Calculated properties

| formula | symmetry | case | functional | calculated smallest direct gap [eV] |
|---|---|---|---|---|
| BrI3Rb2Sn | #71 | - | HSE06 | 1.282 |
| LiLuNiSn | #216 | +2% biaxial strain in the (001) plane | LDA | 0.955 |